[optB88-vdW] Ca2AuGe2 (C2/m), (010) surface, 8.9 Å film: computed electronic band gap = 0.0 eV
[r²SCAN] tetragonal Cu5MgO8 (I-4m2, no. 119), gold-on-copper substitution (4-fold site), substituted fraction x = 1/10 (remark: not the ground state; doubtful: the cells may be in different spin or electronic states, so their differences needn't come from the stated change): density of states within about 0.4 eV of the Fermi energy = 0.338 states/eV per atom, spin polarization ratio near the Fermi energy = 47.68 %, total magnetic moment per cell = 13.9 μB
[HSE06] trigonal TaHfCN (P3m1, no. 156), (11-20) facet, 6.2 Å thick: computed electronic band gap = 0.0 eV
[HSE06] In2Ga2S3Se3 (C2) (remark: doubtful: it includes the strain energy of another functional's geometry): formation energy per atom = -0.6 eV/atom
[HSE12s] rhombohedral MnSc3Mg2S8 (R-3m, no. 166), neutral scandium vacancy, 28-atom simulation cell: total magnetic moment per cell = 5 μB, maximum atom-resolved spin moment = 3.947 μB
[OFR2] tetragonal Au2Nb (I4/mmm, no. 139), neutral niobium on the gold site, Nb-rich environment, 27 atoms per supercell (remark: doubtful: it includes the strain energy of another functional's geometry): ΔEf = -0.1 eV
[r²SCAN] trigonal CdCrO6I (P312, no. 149), (11-20) facet, 5.1 Å thick (remark: not the ground state): specific surface energy = 0.6 J/m²
[MACE-MPA-0 (machine-learned potential)] rhombohedral GeSi11 (R3, no. 146), arsenic-on-germanium substitution, substituted fraction x = 1/4: ΔE_sub = 0.1 eV
[EV93] ScSrP, (100) slab, approximately 10 Å thick, indexed in the unit cell of the ordered structure: work function Φ = 2.9 eV
[PBEsol] TaNbW2Co6Ni6 (Imm2): polycrystalline longitudinal sound velocity = 6.026 km s⁻¹, speed of sound (shear waves, polycrystal) = 3.206 km s⁻¹, θD from the mean sound velocity = 472.9 K
[MACE-MPA-0 (machine-learned potential)] ZrPtGa2 (Pnma): volume per atom = 17 Å^3/atom
[HISS+SOC] monoclinic Rh3Ir2 (P2_1/m, no. 11), (010) facet, 7.6 Å thick (remark: doubtful: it includes the strain energy of another functional's geometry): specific surface energy = 3.1 J/m²
[r2SCAN+rVV10] monoclinic zirconium(IV) iodide (C2/c, no. 15), neutral iodine vacancy (site 3 of 4), Zr-rich environment, 40 atoms per supercell (remark: doubtful: it includes the strain energy of another functional's geometry): ΔEf = 1.3 eV
[PET-MAD-S 1.6 (machine-learned potential)] monoclinic W6Si3CN2 (P2, no. 3): formation energy per atom = 0.0 eV/atom
[r²SCAN] rhombohedral Al2Mn2V3 (R-3m, no. 166), neutral vanadium vacancy (4-fold site), 28-atom simulation cell (remark: doubtful): maximum atomic displacement in the host lattice = 0.146 Å
[r2SCAN+rVV10] hexagonal Pd9Co19Fe2 (P-62m, no. 189), intermediate pair: density of states within about 0.4 eV of the Fermi energy = 0.824 states/eV per atom, spin polarization ratio near the Fermi energy = -67.65 %, total magnetic moment per cell = 44.05 μB, maximum atom-resolved spin moment = 3.215 μB, pair interaction energy (negative = attractive) = -0.007 eV
[vdW-DF-cx] tetragonal Pt2Co (I4/mmm, no. 139), (100) facet, 6.7 Å thick: density of states within about 0.2 eV of the Fermi energy = 1.196 states/eV per atom, spin polarization ratio near the Fermi energy = -49.63 %, maximum atom-resolved spin moment = 2.094 μB
[HISS] hexagonal CuNi2Ru (P-6m2, no. 187), neutral ruthenium vacancy, 36-atom simulation cell: density of states within about 0.4 eV of the Fermi energy = 0.580 states/eV per atom
[r²SCAN] TaNb2Mo3 (P4/mmm), (110) surface, 4.5 Å film: mean distance to the closest neighbouring atom = 2.637 Å, height difference between the highest and lowest nuclei in the film = 2.122 Å, minimum nearest-neighbour distance = 2.636 Å
[LDA] monoclinic AlGa3InP5 (Cm, no. 8), (010) facet, 5.9 Å thick: electron affinity (EA) = 5.1 eV
[r²SCAN] tetragonal In3AuBa (I4mm, no. 107), neutral indium vacancy (5-fold site), 25-atom simulation cell: density of states within about 0.4 eV of the Fermi energy = 0.453 states/eV per atom
[r2SCAN+SOC] monoclinic Mo3Ta5 (C2/m, no. 12), (010) facet, 6.4 Å thick (remark: doubtful: it includes the strain energy of another functional's geometry): specific surface energy = 3.4 J/m²
[r²SCAN] α-germanium(II) sulfide, silicon-on-sulfur substitution, 6.25% Si doping: computed largest gap near EF = 0.411 eV, computed gap between the highest occupied and lowest unoccupied levels = 0.403 eV [experimental value: undoped GeS (orthorhombic, Pnma): band gap 1.65 eV (direct)]
[DD-r2SCANH] tetragonal Al2Ga3ScN6 (P-4m2, no. 115), neutral interstitial oxygen, 48-atom simulation cell: computed largest gap near EF = 4.327 eV, computed gap between the highest occupied and lowest unoccupied levels = 4.327 eV